* rhombohedral KNbO3 [R3m]: r²SCAN (remark: doubtful) mean electron mass 0.78 m_e
* ordered Sn<sub>0.5</sub>Si<sub>0.5</sub>O<sub>2</sub> [Cmmm, no. 65], (010) in-plane biaxial strain of +1.5%: PBE mean electron mass 0.23 m_e
* glaserite-type K<sub>1.5</sub>Na<sub>0.5</sub>SeO<sub>4</sub> [P-3m1, no. 164], uniaxial strain ∥ [1-100]: -3%: LDA mean electron mass 0.54 m_e
* ordered AlP<sub>0.75</sub>As<sub>0.25</sub> [Amm2, no. 38]: WC mean electron mass 0.30 m_e
* O<sub>6</sub>SnSrTi<sub>2</sub> [P4mm, no. 99]: r²SCAN (remark: doubtful) mean electron mass 0.79 m_e
* CdHgZn2S4 [Cm], -1.2% biaxial strain in the (010) plane: PBE mean electron mass 0.11 m_e
* AgBiCl<sub>4</sub>, sheet, using the NaBiCl<sub>4</sub> cell parameters: RPBE+D3 (remark: doubtful) mean electron mass 0.60 m_e
* MgTi2P2O10 [P21/c], +2.25% shear strain between [010] and [100]: PBEsol (remark: doubtful) mean electron mass 3.21 m_e
* K2PbGeO4 [C2]: LDA mean electron mass 1.22 m_e
* ordered Cd<sub>0.8</sub>Zn<sub>0.2</sub>Te [R3m, no. 160]: PBEsol mean electron mass 0.06 m_e
* InN<sub>3</sub>Sc<sub>2</sub> [P-3m1, no. 164], under 3 GPa pressure: MS2 mean electron mass 0.53 m_e
* CoKO<sub>2</sub> [Cmme, no. 67], (110)-plane biaxial strain: +2%, cell clamped out of plane: PBEsol mean electron mass 2.90 m_e
* Cl<sub>8</sub>MnNa<sub>6</sub> [Fm-3m, no. 225], uniaxial strain ∥ [110]: +3%: PBEsol (remark: doubtful) mean electron mass 6.83 m_e
* Hg2ZnTe3 [C2]: PBE mean electron mass 0.23 m_e
* Pb2HfSnO6 [P4/mmm]: LDA mean electron mass 0.27 m_e
* ordered Cd<sub>0.75</sub>Zn<sub>0.25</sub>I<sub>2</sub>, sheet: RPBE (remark: doubtful) mean electron mass 0.44 m_e